Calculated properties

Compound  Symmetry  Method  Result
RbHC4O4Cl6  C2/c  r2SCAN+rVV10  mean net atomic charge of Rb from Bader analysis 0.90 e; mean net atomic charge of H from Bader analysis 0.66 e; mean net atomic charge of C from Bader analysis 1.11 e; mean net atomic charge of O from Bader analysis -1.26 e; mean net atomic charge of Cl from Bader analysis -0.16 e
Al12VMg16  R3m  r²SCAN  mean net atomic charge of Mg from Bader analysis 1.39 e; mean net atomic charge of V from Bader analysis -0.01 e; mean net atomic charge of Al from Bader analysis -1.85 e
OsSeS  P21/c  r²SCAN  mean net atomic charge of Os from Bader analysis 0.59 e; mean net atomic charge of Se from Bader analysis -0.16 e; mean net atomic charge of S from Bader analysis -0.43 e
Tl2GeTe3O12  R-3m  r²SCAN  mean net atomic charge of Tl from Bader analysis 0.87 e; mean net atomic charge of Ge from Bader analysis 2.63 e; mean net atomic charge of Te from Bader analysis 3.51 e; mean net atomic charge of O from Bader analysis -1.24 e
ScAgSrTe3  Pnma  r2SCAN+rVV10  mean net atomic charge of Ag from Bader analysis 0.00 e; mean net atomic charge of Sr from Bader analysis 1.48 e; mean net atomic charge of Sc from Bader analysis 1.70 e; mean net atomic charge of Te from Bader analysis -1.06 e
GaMn3Ti4  P4/mmm  r²SCAN  mean net atomic charge of Ti from Bader analysis 1.13 e; mean net atomic charge of Mn from Bader analysis -1.15 e; mean net atomic charge of Ga from Bader analysis -1.08 e
FeTeCl7  P1  r2SCAN+U+rVV10  mean net atomic charge of Fe from Bader analysis 1.61 e; mean net atomic charge of Te from Bader analysis 1.88 e; mean net atomic charge of Cl from Bader analysis -0.50 e
Lu2Si2O7 (lutetium disilicate)  P21/c  r²SCAN  mean net atomic charge of Lu from Bader analysis 2.27 e; mean net atomic charge of Si from Bader analysis 3.33 e; mean net atomic charge of O from Bader analysis -1.60 e